- Zr4V4Ni3Ru (No. 6): r2SCAN meta-GGA ΔH_f -0.3 eV/atom
- CsFe(SO4)2 (No. 147): r2SCAN+U ΔH_f -1.8 eV/atom
- ordered Mg0.25Zn0.75O (No. 31): r2SCAN+rVV10 ΔH_f -2.0 eV/atom
- NaAgO (No. 139): r2SCAN meta-GGA ΔH_f -0.9 eV/atom
- CdIn2Se2S2 (F-43m): r2SCAN meta-GGA ΔH_f -0.8 eV/atom
- ZnWN2 (No. 194): HSE06+D3 ΔH_f -0.4 eV/atom
- Sr3Ni2In3 (No. 63): r2SCAN meta-GGA ΔH_f -0.3 eV/atom
- HfRh4In3 (No. 139): r2SCAN+rVV10 ΔH_f -0.7 eV/atom
- CsK(ClO4)2 (R-3m): r2SCAN meta-GGA ΔH_f -0.7 eV/atom
- ThZr7O8Se8 (No. 146): r2SCANh ΔH_f -2.7 eV/atom
- Cu2IrO5 (C2/c): r2SCAN meta-GGA ΔH_f -0.7 eV/atom
- ordered Ge0.75Si0.25O2 (No. 154): r2SCAN meta-GGA ΔH_f -2.1 eV/atom
- In8Ga16Al6SnSiO48 (No. 5), nonmagnetic calculation: r2SCANh ΔH_f -2.2 eV/atom
- SrCaCo(PO4)2 (No. 2): r2SCAN+U ΔH_f -2.8 eV/atom
- Hf15TaO32 (No. 1): r2SCAN meta-GGA ΔH_f -3.7 eV/atom
- beta-zinc pyrovanadate: r2SCAN+rVV10 ΔH_f -2.2 eV/atom